Computed values

Crystal, Space group, System, observed, Theory, Remark, Result
Sr4CoPd3, Amm2, "double counting: fixed, bands: r2scan, kelvin: 600", -, "r2SCAN+DMFT at 600 K with a fixed double counting, paramagnetic", -, DMFT bandgap E_g in the PM phase 0.0 eV; maximum single-axis long-lived local moment of the paramagnetic phase from DMFT 1.49 Bohr magnetons; largest DMFT instantaneous on-site magnetic moment (z component) 1.71 Bohr magnetons
rhombohedral BaCrO4, R-3m, no spin, BaCrO4 (Pnma): formation enthalpy -342.2 kcal/mol (298 K), r2SCAN+U, -, formation energy -2.39 eV atom⁻¹
Ba3Sm4O9, R3, -, -, DD-r2SCANH, 4f levels left out, theoretical bandgap 5.94 eV
trigonal Co2Pd6B, P-3m1, -, -, DFT (r2SCAN), -, G 32 GPa; tensile modulus 91 GPa